DFT results

With r2SCAN, we obtain for Ta3Ga2 (space group P4132) a formation energy of -0.22 eV per atom. Calculations on Zr3InN (space group Pm-3m) with r2SCAN yield a formation energy of -0.96 eV per atom. With PBE0, we obtain for Zr8Ge7OsO32 (space group C2) a computed band gap of 2.99 eV. With derived from a search for surface states (r2SCAN), we obtain for beta-Mo2ZrO8 (remark: may differ on a face or cut of like energy) a share of the crystal's semilocal gap that the face keeps of 96 %. Calculations on AuTlCl4 (space group #15) with r2SCAN+rVV10 yield a formation energy of -0.79 eV per atom. With r2SCAN, we obtain for Zn2Ho (space group #74) a shear modulus of 47 GPa and a Young's modulus of 117 GPa. Calculations on CeCr(BO3)2 (space group R-3) with r2SCAN+U yield a largest atomic moment of 2.47 μB, a magnetisation of 0.43 T and a lead of parallel spins over the best other order of 2 meV per magnetic atom. Calculations on Zr2MgN3 (space group #62) with r2SCAN yield a bulk modulus of 230 GPa. Calculations on a CaB2C6(010) slab (space group #42) with r2SCAN+rVV10 yield a surface energy of 1.11 J/m². Calculations on a rutile IrO2(110) slab with RPBE yield an adsorption energy of H by RPBE of -1.094 eV. With r2SCAN, we obtain for RhBaSb2 (space group #63) a bulk modulus of 65 GPa. Calculations on a Cu4O3(112) slab (space group #141) with r2SCAN yield a surface energy of 1.06 J/m².